Simulation summary

Q: What does DFT-r2SCAN give for zirconium zinc silicide (ZrZnSi) (No. 62)?
A: The shear modulus of elasticity is 85.7 GPa, the modulus of elasticity in tension is 212 GPa, the Poisson's ratio is 0.23, the density is 6.28 g/cm³, the bulk modulus of elasticity is 132 GPa and the elastic anisotropy index Aᵁ is 0.16.

Q: What does DFT-r2SCAN give for Ta2VPt intermetallic (No. 40)?
A: The shear modulus of elasticity is 112 GPa, the modulus of elasticity in tension is 288 GPa, the Poisson's ratio is 0.29, the density is 15.6 g/cm³, the bulk modulus of elasticity is 227 GPa and the elastic anisotropy index Aᵁ is 0.46.